Calculated properties

At the HISS level, the oxygen vacancy after N addition in the near-interface region of Al2O3 (amorphous) on In2O3(001) (bixbyite) (2.4 Å deep in bixbyite-phase In2O3, relative to interface 1) (remark: one site in one model; not checked against measurements) shows a passivation energy (negative if exothermic) referenced to molecular N2, for EF at mid-gap in bixbyite In2O3 of 3.16 eV and a passivation reaction energy (negative if exothermic) from NH3, releasing 3/2 H2 (Fermi level at mid-gap of bixbyite In2O3) of 4.38 eV. According to r2SCAN, missing O atom with N added, near the boundary of amorphous Al2O3 on amorphous InGaZnO4 (in the amorphous InGaZnO4, 0.2 Å away from interface 1) (remark: one site in one model; a lower structure may be missing; includes a wider rearrangement of the stack; not checked against measurements) has a passivation energy with respect to molecular N2 for EF at midgap of amorphous InGaZnO4 (exothermic < 0) of 1.53 eV and an energy change on passivation from NH3, evolving 3/2 H2, with the Fermi level at midgap of amorphous InGaZnO4 (exothermic < 0) of 2.52 eV. At the HSE06 level, missing O atom with N added, near the boundary of amorphous HfO2 on amorphous In3GaZn2O8 (in the amorphous HfO2, 0.0 Å away from interface 2) (remark: one site in one model; includes a wider rearrangement of the stack; a lower structure may be missing; not checked against measurements) shows a passivation energy with respect to molecular N2 for EF at midgap of amorphous In3GaZn2O8 (exothermic < 0) of 2.28 eV and an energy change on passivation from NH3, evolving 3/2 H2, with the Fermi level at midgap of amorphous In3GaZn2O8 (exothermic < 0) of 3.40 eV. According to HISS, missing O atom with N added, near the boundary of amorphous Al2O3 on amorphous InGaZn4O7 (in the amorphous Al2O3, 1.9 Å away from interface 1) (remark: one site in one model; a lower structure may be missing; includes a wider rearrangement of the stack; not checked against measurements) has a passivation energy with respect to molecular N2 for EF at midgap of amorphous InGaZn4O7 (exothermic < 0) of 2.39 eV and an energy change on passivation from NH3, evolving 3/2 H2, with the Fermi level at midgap of amorphous InGaZn4O7 (exothermic < 0) of 3.61 eV. According to HISS, missing O atom with N added, near the boundary of amorphous HfO2 on amorphous InGa3Zn2O8 (in the amorphous InGa3Zn2O8, 2.5 Å away from interface 1) (remark: one site in one model; includes a wider rearrangement of the stack; a lower structure may be missing; its depth differs with its charge; not checked against measurements) has a passivation energy with respect to molecular N2 for EF at midgap of amorphous InGa3Zn2O8 (exothermic < 0) of 0.07 eV and an energy change on passivation from NH3, evolving 3/2 H2, with the Fermi level at midgap of amorphous InGa3Zn2O8 (exothermic < 0) of 1.30 eV. According to HISS, missing O atom with N added, near the boundary of amorphous Al2O3 on amorphous InGa3Zn2O8 (in the amorphous InGa3Zn2O8, 0.8 Å away from interface 2) (remark: one site in one model; a lower structure may be missing; includes a wider rearrangement of the stack; not checked against measurements) has a passivation energy with respect to molecular N2 for EF at midgap of amorphous InGa3Zn2O8 (exothermic < 0) of 3.43 eV and an energy change on passivation from NH3, evolving 3/2 H2, with the Fermi level at midgap of amorphous InGa3Zn2O8 (exothermic < 0) of 4.66 eV. According to HISS, missing O atom with N added, near the boundary of amorphous HfO2 on amorphous InGaZn4O7 (in the amorphous HfO2, 0.2 Å away from interface 1) (remark: one site in one model; the defect moves or rebonds away from this site; a lower structure may be missing; includes a wider rearrangement of the stack; not checked against measurements) has a passivation energy with respect to molecular N2 for EF at midgap of amorphous InGaZn4O7 (exothermic < 0) of 4.13 eV and an energy change on passivation from NH3, evolving 3/2 H2, with the Fermi level at midgap of amorphous InGaZn4O7 (exothermic < 0) of 5.36 eV. At the HISS level, missing O atom with N added, near the boundary of amorphous Al2O3 on amorphous In3GaZn2O8 (in the amorphous In3GaZn2O8, 0.6 Å away from interface 2) (remark: one site in one model; a lower structure may be missing; includes a wider rearrangement of the stack; not checked against measurements) shows a passivation energy with respect to molecular N2 for EF at midgap of amorphous In3GaZn2O8 (exothermic < 0) of 1.69 eV and an energy change on passivation from NH3, evolving 3/2 H2, with the Fermi level at midgap of amorphous In3GaZn2O8 (exothermic < 0) of 2.92 eV. According to HISS, an O vacancy with added N near the interface of amorphous SiO2 on amorphous InGaZnO4 (model 2) (0.5 Å into the amorphous SiO2 from interface 2) (remark: one site in one model; includes a wider rearrangement of the stack; not checked against measurements) has a passivation energy with respect to molecular N2 for EF at midgap of amorphous InGaZnO4 (exothermic < 0) of 1.11 eV and an energy change on passivation from NH3, evolving 3/2 H2, with the Fermi level at midgap of amorphous InGaZnO4 (exothermic < 0) of 2.34 eV. According to r2SCAN, missing O atom with N added, near the boundary of amorphous HfO2 on amorphous In2O3 (in the amorphous HfO2, 0.0 Å away from interface 1) (remark: one site in one model; a lower structure may be missing; includes a wider rearrangement of the stack; not checked against measurements) has a passivation energy with respect to molecular N2 for EF at midgap of amorphous In2O3 (exothermic < 0) of 1.89 eV and an energy change on passivation from NH3, evolving 3/2 H2, with the Fermi level at midgap of amorphous In2O3 (exothermic < 0) of 2.88 eV. At the HISS level, a vacant O site with N introduced at the defect near the boundary between HfO2 and (001)-oriented Si (0.3 Å into the amorphous HfO2 from interface 1, the upper (001) face of Si against HfO2) (remark: one site in one model; the defect moves or rebonds away from this site; a nearby site is lower; includes a wider rearrangement of the stack; not checked against measurements) shows a passivation reaction energy referenced to molecular N2 (EF at Si mid-gap, negative = exothermic) of -2.08 eV and a ΔE_rxn for passivation (NH3 in, 3/2 H2 out, EF at Si midgap, neg. = exothermic) of -0.85 eV. At the HISS level, an O vacancy with added N near the interface of orthorhombic Hf0.5Zr0.5O2(100) on amorphous SiO2 (0.7 Å into the orthorhombic Hf0.5Zr0.5O2 from interface 1) (remark: one site in one model; includes a wider rearrangement of the stack; not checked against measurements) shows a passivation reaction energy (negative if exothermic) exchanging atoms with N2 molecules (Fermi level at mid-gap of orthorhombic Hf0.5Zr0.5O2) of 2.66 eV and a passivation reaction energy (negative if exothermic) from NH3, releasing 3/2 H2 (Fermi level at mid-gap of orthorhombic Hf0.5Zr0.5O2) of 3.89 eV.